First-principles data

crystal & theory & remark & log10 of the forward rate constant in s⁻¹ (200 °C) & log10 of the forward rate constant in s⁻¹ (300 °C) & log10 of the forward rate constant in s⁻¹ (400 °C) & log10 of the backward rate constant in s⁻¹ (300 °C, per site at unit coverages) \\
\hline
bond scission in CHNH$_{2}$* to give NH$_{2}$* and CH* on a β-Mo$_{2}$N(001) slab terminated by Mo and N atoms & harmonic transition-state theory on RPBE//rev-vdW-DF2 & - & 9.1 & 9.9 & 10.4 & -1.6 \\
dissociation of adsorbed CH$_{3}$N(CH)NH into adsorbed CH$_{3}$N(CH)N and H on Pt(111) & harmonic transition-state theory on optB88-vdW//rev-vdW-DF2 & the same calculation in rev-vdW-DF2 missed its lab check on barriers & 5.3 & 6.7 & 7.7 & 7.3 \\